We ran DD-PBE0 on interstitial oxygen in amorphous InGaZnO4 quenched at 3 K/ps (at a site where it rests at charge 0 as a peroxide ion, with O bonded to Ga at 2.06 Å, In at 2.37 Å, In at 2.44 Å, and O bonded to Ga at 1.86 Å, In at 2.44 Å) (remark: a learned potential made the glass; not checked against measurements, and a related check on crystals missed; a single hole may be bound too weakly; one site in one model; includes a lasting rearrangement of the glass) and found that its U_eff is -0.94 eV. We ran r2SCAN meta-GGA on an O atom (bonded to 2 In and 2 Zn; 3.35 Å from the defect) at interstitial H (charge -1; as a hydroxyl; nearest metals In at 2.6 Å, Zn at 2.6 Å, In at 2.6 Å, Zn at 2.7 Å and In at 2.9 Å) in indium zinc oxide (amorphous, 1 In per 1 Zn) (remark: not checked against measurements; a learned potential made the glass; it may ionize in a larger cell; metals trap two of the electrons, and in HSE06 such forms are almost never as stable as charge +1; without the cell's charged background, about 0.2 eV higher per unit of positive charge; with the core hole its sign may differ) and found that its initial-state contribution to the O 1s binding energy shift from the average over O atoms in the defect-free film is 0.13 eV and its initial-state O 1s core-level shift (CLS) from the same atom's binding energy in the pristine structure is 0.14 eV. We ran PBE0-D3(BJ)/SMD//B3LYP-D4 on Si nitride Si-N bond cleavage by OH⁻ (SiF3-NHSiH3 cluster, aqueous phase) (3 additional explicit H₂O, etchant at 1 mol L⁻¹, associative reaction path) (remark: this method missed its lab check; the change with temperature is unreliable; ωB97M-V's Si-N barriers are far below those from measured etch rates) and found that its log10 of the per-bond transition state theory rate in s⁻¹ at 80 °C in 1 M etchant is 4.7. We ran LAK on r2SCAN geometries on a Ga atom (neighbours O at 1.88, 1.88, 2.03 and 2.06 Å; nearest metal Ga at 2.85 Å; 2.18 Å from the defect) with the most spin in its sphere at an O vacancy holding two H (charge +1; as one H on metal and a hydroxyl; the missing O was bonded to 3 Ga; nearest metals Ga at 1.8 Å, Ga at 1.9 Å, Ga at 2.3 Å, Zn at 2.8 Å and Ga at 3.0 Å) in gallium zinc oxide (amorphous, 5 Ga per 1 Zn) (remark: not checked against measurements; a learned potential made the glass; the isotropic part lacks core polarization; this form is never the stable one in HSE06) and found that its a_iso for ⁶⁹Ga is 2982 MHz, its gallium-69 principal hyperfine value of least magnitude is 2909 MHz, its principal ⁶⁹Ga hyperfine coupling constant of intermediate magnitude is 2914 MHz and its ⁶⁹Ga hyperfine tensor eigenvalue of greatest magnitude is 3124 MHz. We ran r2SCAN+rVV10 on an unsupported 6-cation-layer ZrO2 (010) slab cleaved from the monoclinic P21/c phase (each surface carrying 4 added H2O per 27 Å²) (remark: not checked against measurements) and found that its bulk-referenced out-of-plane strain between cation planes 1 and 2 (labeled from the surface, two-face average) is 0.4 %, its bulk-referenced out-of-plane strain between cation planes 2 and 3 (labeled from the surface, two-face average) is 0.1 % and its bulk-referenced out-of-plane strain between cation planes 3 and 4 (labeled from the surface, two-face average) is 0.0 %. We ran PBEsol ΔSCF on r2SCAN geometries on the (H_{i}–S_{O}) defect complex in monoclinic hafnium oxide (charge -1, on the O site with 3 Hf at 2.04 to 2.14 Å, atom: O with 3 Hf at 2.01 to 2.32 Å, 2.7 Å from the defect) (remark: such values missed their lab check) and found that its O 1s core-level shift relative to the same site in the perfect crystal is -0.58 eV and its O 1s core-level binding energy shift relative to the average over O sites in the perfect crystal is -0.82 eV. We ran PBEsol ΔSCF on r2SCAN+rVV10 geometries on a C atom (in C9H9O3Ru; bonded to O and Ru, and to Pt of the surface; one of 2 alike) of the adsorbed product of the step Ru(dmbd)(CO)3 → C9H9O3Ru* + H* (Ru(dmbd)(CO)3 dissociates at a C-H bond of one of the diene's methyls; dmbd = 2,3-dimethylbutadiene) on adsorbate-free Pt (111) facet (θ = 0.94 nm⁻²) (remark: not checked against measurements; the program warned about the relaxation's electronic state; the product may have lower forms) and found that its C 1s core-level shift (CLS), vacuum-referenced by adding the adsorbate-free surface's work function, from the C with bonded neighbors O and Ru in gaseous Ru(dmbd)(CO)3 is -1.27 eV. We ran HSE06 ΔSCF on r2SCAN geometries on a Ga atom (neighbours O at 1.83, 1.88 and 1.89 Å; H at 1.55 Å; nearest metal In at 2.89 Å; 1.55 Å from the defect) at an O vacancy holding one H (charge -1; as H on metal; the missing O was bonded to 2 Ga and 1 Zn; nearest metals Ga at 1.6 Å, Zn at 2.0 Å, In at 3.0 Å, Zn at 3.2 Å and Zn at 3.4 Å) in amorphous In-Ga-Zn oxide (In:Ga:Zn = 1:1:2) (remark: not checked against measurements; a learned potential made the glass; it may ionize in a larger cell; metals trap two of the electrons, and in HSE06 such forms are almost never as stable as charge +1; includes a lasting rearrangement of the glass; without the cell's charged background, about 0.2 eV higher per unit of positive charge) and found that its Ga 2p XPS binding energy shift vs. the mean over Ga atoms in the defect-free film is -0.34 eV. We ran rev-vdW-DF2 on CH3NCH on Al/Co-terminated CoAl(110) and found that its Bader charge on the adsorbate (net) is -1.00 e, its ΔΦ upon adsorption (1 adsorbate per 0.91 nm²) is -0.66 eV and its highest harmonic vibrational frequency of the adsorbate is 3005 cm⁻¹. When a Cl atom (in Cl3Si; bonded to Si; accepting an H bond from O; one of 3 alike) of reacted SiCl4 (split into Cl3Si (on O) and Cl (on Si)) on dried a-SiO2 with strained, exposed Si atoms and 1.4 free OH groups per nm² (θ = 0.69 nm⁻²) is calculated with r2SCAN on r2SCAN+rVV10 geometries (remark: one small patch, and a learned potential made the glass; the surface is metastable, as it has a lower form; other products may be lower), the net Bader charge of the chlorine atom in the ground state is -0.73 e, the Bader charge of Cl with the core hole (hole charge included) is 0.04 e, the adsorbate Bader electron gain in the core-hole state (overstates charge transfer) is 0.10 and the spread of initial-state Cl 2p3/2 binding-energy shifts over like sites (maximum minus minimum) is 0.08 eV. We ran ωB97X-D3(BJ) on gaseous MeSO3H⁻ (doublet, in loosely held pieces, anion of: methanesulfonic acid) and found that its shortest C–H distance is 1.084 Å, its C–S distance is 4.238 Å, its shortest S–O distance is 1.478 Å and its shortest O–H distance is 0.968 Å. We ran PBEsol ΔSCF on r2SCAN geometries on the (V_{O}–Zn_{Sn}) defect complex in cassiterite (tin dioxide) (charge 0, atom: Zn with 5 O at 1.96 to 2.10 Å, part of the defect) (remark: such values missed their lab check, which had only other elements) and found that its Zn 2p core-level binding energy shift relative to substitutional Zn on the Sn site in charge state -2 is 1.14 eV. When gaseous MnCl(CO)3 (name: tricarbonylchloromanganese) is calculated with ωB97X-D3(BJ), the Mn–Cl distance is 2.125 Å, the distance from the manganese centre to a ligand carbon atom is 1.811 Å, the C-Mn-C bond angle is 90 degrees, the minimum C-Mn-Cl angle is 124 degrees and the maximum C-Mn-Cl angle is 125 degrees. We ran r2SCAN meta-GGA on YNi2Al3 in P6/mmm (r2SCAN structure) and found that its resistivity–mean free path product for transport along a, constant-λ approximation is 19.2 ×10⁻¹⁶ Ω m², its ρ₀λ product along c (constant mean free path approximation) is 14.1 ×10⁻¹⁶ Ω m² and its constant-mean-free-path ρλ (harmonic mean over the three principal axes) is 17.1 ×10⁻¹⁶ Ω m². When the reaction Mo((CH3)3CNH)(NH)* → Mo((CH3)3CNH2)N* on Mo/N-terminated β-Mo2N(001) is calculated with optB88-vdW//rev-vdW-DF2 (remark: the same calculation in rev-vdW-DF2 missed its lab check), the barrier height from the adsorbed reactant to the transition state is 2.37 eV. When V_{Si} in lanthanum disilicide (LaSi2) in I41/amd, no. 141 is calculated with r2SCAN + transition-state theory with r2SCAN vibrations (remark: this method missed its lab check on diffusion in compounds), the log10(D_defect,c / cm² s⁻¹) at 300 °C is -7.5.